{"compound": "TlLaSe2", "space_group": "R-3m", "method": "the RPA on a reaction (on r²SCAN's orbitals)", "ΔE (RPA) for Se(s) loss [eV per Se atom]": 1.44}
{"compound": "Zn4Se3S", "space_group": "R3m", "method": "the RPA on a reaction (on r²SCAN's orbitals)", "ΔE (RPA) for Se(s) loss [eV per Se atom]": 1.77}